Calculated properties

## Pt2Co9Fe [P3m1], +3% biaxial strain parallel to (11-20)
r2SCAN results
DOS near E_F (about ±0.4 eV): 0.791 states/eV per atom
spin polarization ratio near the Fermi energy: -66.31 %
largest on-site spin moment: 3.103 μ_B

## PtCoMg4Ba2 [Pm]
r2SCAN results
DOS near E_F (about ±0.4 eV): 0.578 states/eV per atom
spin polarization ratio near the Fermi energy: -6.81 %
largest on-site spin moment: 1.811 μ_B

## PdPt4FeP [P4/mmm]
LDA results
DOS near E_F (about ±0.4 eV): 0.577 states/eV per atom
largest on-site spin moment: 3.379 μ_B

## Au3Cu5Co2Fe2 [Cm], in the unit cell of Fe2Co2Ni5Au3
PBEsol results
DOS near E_F (about ±0.4 eV): 0.672 states/eV per atom
spin polarization ratio near the Fermi energy: -54.71 %
largest on-site spin moment: 2.743 μ_B

## tongbaite (chrome carbide), at 3 gigapascals
PBEsol results
DOS near E_F (about ±0.4 eV): 0.675 states/eV per atom

## Al9Ag2Cu4 [C2/m], ε_[010] = +0.75%, uniaxial
AM05 results
DOS near E_F (about ±0.4 eV): 0.320 states/eV per atom

## ordered Ta0.5Nb0.5Mo7 [Cmmm]
SG4 results
DOS near E_F (about ±0.4 eV): 0.576 states/eV per atom

## Cu2ZnSnS3Se [Cc], +3% biaxial strain in the (001) plane, other dimensions held
PBEsol results
DOS near E_F (about ±0.4 eV): 0.343 states/eV per atom
strain energy: 16.39 meV per atom
mean in-plane stress σ_∥ (positive = tensile): 4.157 GPa